First-principles data

orthorhombic Hg$_{2}$Pb$_{5}$S$_{6}$Se (Imm2), in the Cd$_{5}$Hg$_{2}$S$_{6}$Se lattice by hybrid DFT (HSE06) -> computed bandgap 0.51 eV
FeCu3C6N6 (P-31m) by SCAN -> maximum local spin moment 0.455 Bohr magnetons
trigonal W$_{2}$Si$_{3}$C$_{5}$ (P3m1) by OFR2 -> formation energy from the elements 0.16 eV atom⁻¹
tetragonal gold palladium tin antimonide (Au$_{2}$Pd$_{2}$SnSb) (I4mm) by SevenNet-l3i5 (machine-learned potential) -> bulk modulus B$_{0}$ 96 GPa